Computed values

At the r²SCAN level, VAl12 (Im-3) shows a theoretical band gap E$_{g}$ of 0.00 eV.
According to TM, MgNi$_{2}$Sb (Fm$\bar{3}$m) (remark: doubtful: it includes the strain energy of another functional's geometry) has a formation energy of -0.29 eV atom⁻¹.
At the AM05 level, ordered Sc$_{2}$Te$_{1.5}$Se$_{1.5}$ (C2) (remark: doubtful) shows a m$_{e}$* of 0.98 m_0.
At the r²SCAN+D3(BJ)-ATM level, ordered GaP$_{0.4}$Sb$_{0.6}$ (Imm2) shows a cell volume per atom of 24.8 Å³ per atom.
According to PET-OMat-S (machine-learned potential), Mn5Fe2 (C2/c) has a bulk modulus K of 153 GPa.
According to PBEsol, the C$_{\mathrm{B}}$ defect (9-fold site) in Ba$_{2}$Pd$_{5}$B$_{4}$ (C2/m) (1 in 12) has a substitutional energy of 0.79 eV.
According to PBEsol, Pb substituting for In (site 2 of 4) in In4GaAlSb6 (Pmm2) (1 in 8) has a near-Fermi-level density of states (DOS, window half-width ≈ 0.4 eV) of 0.428 states/eV per atom.
At the PBEsol level, Ba$_{4}$Mg$_{4}$Ag$_{4}$Al$_{3}$Ga (R3m) shows a theoretical band gap E$_{g}$ of 0.00 eV.